Simulation summary

Calculations on a complex of a gallium-for-silicon substitution and interstitial hydrogen in quartz (SiO2) (P3221, #154) (charge 0, atom: Ga with 4 O at 1.77 to 1.99 Å, part of the defect) with r²SCAN yield a ground-state Bader charge of Ga of 1.99 e.
Calculations on a Si atom (in H5Si2; bonded to 3 H and Si) of reacted Si2H6 (split into H5Si2 (on O) and H (on Al)) on bare α-Al2O3(0001) (coverage 0.73 per nm²) with PBEsol ΔSCF on r2SCAN+rVV10 geometries (remark: not checked against measurements; other products may be lower) yield a ΔBE(Si 2p3/2) vs. Si bonded to 3 H and Si in Si2H6(g) of -0.42 eV.
Calculations on tetragonal W2B (I4/mcm, #140) (structure optimized with r2SCAN) with HSE06 (remark: the lattice has imaginary phonons at 295 K in one or more functionals) yield a product of bulk resistivity and electron mean free path for current along a, with constant mean free path of 9.63 ×10⁻¹⁶ Ω m², a resistivity–mean free path product for transport along c, constant-λ approximation of 7.93 ×10⁻¹⁶ Ω m² and a ρ×λ figure of merit (constant mean free path, from the isotropic average of the conductivity tensor) of 8.99 ×10⁻¹⁶ Ω m².
Calculations on the decomposition of adsorbed Al(N(CH3)2)(acac) to adsorbed Al(acac) and N(CH3)2 fragments on CoAl(110) with Al/Co termination (acac: acetylacetonate) with rev-vdW-DF2 yield a length of the breaking Al-N bond in the transition state of 2.53 angstrom, an abs(ν_imag) at the TS, rigid slab of 58 1/cm, a transition-state net Bader charge of the adsorbate of 0.29 e and a change in forward activation energy on including zero-point energy of -0.05 eV.
Calculations on Si substituting for Ni at the coincidence interface of Si-terminated NiSi2(111) with Ti-terminated TiN(111) (Γ = 1/0.88 nm⁻² (antisite atoms), 7:12 surface-cell registry, azimuthal rotation 10.9°, TiN strained -2.8% and -2.8%) with PBEsol (remark: the same calculation in r2SCAN missed its lab check; an idealized interface, with no sites tried inside the TiN; the conductor would break within itself first) yield a change in work of separation per antisite atom from the Rice–Wang model, antisite on the NiSi2 fracture surface, negative for embrittlement of 0.25 eV.
With ωB97M-V//ωB97X-D3(BJ), we obtain for the gas-phase dissociation GeCp(OH)⁺ (rearranged) → GeCp + OH⁺ (remark: not checked against measurements) a 0 K dissociation energy of 9.13 eV.
With harmonic transition-state theory on rev-vdW-DF2, we obtain for dissociation of adsorbed Al(CH2CHCH2)(N(CH3)2) into adsorbed Al(CH2CHCH2) and adsorbed N(CH3)2 on Al/Rh-terminated RhAl(110) (remark: this method missed its lab check on barriers) a base-10 logarithm of the forward reaction rate constant in s⁻¹ at 200 °C of 3.9, a base-10 logarithm of the forward reaction rate constant in s⁻¹ at 300 °C of 5.6, a base-10 logarithm of the forward reaction rate constant in s⁻¹ at 400 °C of 6.8 and a log10 of the backward rate constant in site⁻¹ s⁻¹ at 300 °C and unit coverages of 10.4.
Calculations on interstitial Ag in TaSi2 (P6222) with r²SCAN (remark: not checked against measurements) yield an E_sol(Ag) vs. bulk Ag of 5.64 eV.
With harmonic transition-state theory on RPBE//rev-vdW-DF2, we obtain for the surface reaction Mo(C2H5)F5(ads) + H(ads) → MoF5(ads) + C2H6(ads) on Mo(110) (remark: only an estimate, as no saddle converged; a reactant or product has no intact minimum) a log10 of the backward rate constant in site⁻¹ s⁻¹ at 300 °C and unit coverages of -8.3.
With CCSD(T)//ωB97X-D3(BJ), we obtain for dissociative electron capture by gaseous Si(SiH3)F2 to give Si(SiH3)F + F⁻ (remark: not checked against measurements) a thermochemical onset at 0 K of 2.04 eV.
Calculations on the gas-phase ion-pair formation e⁻ + TaCl3(NEtMe) → TaCl2(NEtMe)⁺ + Cl⁻ + e⁻ with r2SCAN-D4//ωB97X-D3(BJ) (remark: not checked against measurements) yield a thermochemical onset at 0 K of 7.47 eV.
With r2SCAN on r2SCAN+rVV10 geometries, we obtain for substitutional Sn on the Ti site at the 180° domain wall lying in the (100) plane of tetragonal BaTiO3 (a, b lattice-matched to SrTiO3, defect charge 0 e, position (0.5, 0.5, 0.5) in fractions of the non-polar parent unit cell, 1 defect/65 Å² of domain wall) (remark: not checked against measurements; the defect partly reverses its neighbours) a defect binding energy at the domain wall, where positive values favour binding of 0.033 eV and an absolute energy difference between the two domains of 0.000 eV.